DFT results

According to rigid-ion Morse (force field), strontium stannate (P4/mbm, No. 127) (biaxial ε$_{∥}$ = -2.25%, (001) plane) has a strain energy of 11.90 meV atom⁻¹ and a mean biaxial stress (tension positive) of -6.619 GPa.
According to rev-vdW-DF2, silicon carbide (P-6m2, No. 187) (biaxial ε$_{∥}$ = +3.6%, (0001) plane) has a strain energy of 69.52 meV atom⁻¹ and a mean biaxial stress (tension positive) of 20.76 GPa.
At the rigid-ion Morse (force field) level, Ba$_{2}$TiSnO$_{6}$ (Fm-3m, No. 225) (+2.25% biaxial strain parallel to (110), zero out-of-plane strain) shows a strain energy of 15.22 meV atom⁻¹ and a mean biaxial stress (tension positive) of 7.652 GPa.
At the PET-OMat-S (machine-learned potential) level, RuNiGeSi (P2$_{1}$/m, No. 11) (biaxial ε$_{∥}$ = +1.5%, (010) plane) shows a strain energy of 4.898 meV atom⁻¹ and a mean biaxial stress (tension positive) of 3.917 GPa.
According to r2SCAN, Y$_{2}$Sc$_{2}$InGa$_{2}$N$_{7}$ (Imm2, No. 44) (+2% biaxial strain parallel to (010), zero out-of-plane strain) (remark: doubtful) has a strain energy of 13.42 meV atom⁻¹.
At the MACE-MPA-0 (machine-learned potential) level, SnGe$_{2}$O$_{6}$ (C2, No. 5) (+2% biaxial strain parallel to (010), zero out-of-plane strain) shows a strain energy of 2.627 meV atom⁻¹ and a mean biaxial stress (tension positive) of 1.291 GPa.
At the LDA level, magnesium germanium nitride (P3m1, No. 156) (biaxial ε$_{∥}$ = +0.5%, (0001) plane) shows a strain energy of 0.592 meV atom⁻¹ and a mean biaxial stress (tension positive) of 1.615 GPa.
According to PET-MAD-S 1.6 (machine-learned potential), Cs$_{5}$Sr$_{2}$As$_{3}$ (I4/mmm, No. 139) (+1.5% biaxial strain parallel to (100), zero out-of-plane strain) has a strain energy of 2.462 meV atom⁻¹ and a mean biaxial stress (tension positive) of 0.594 GPa.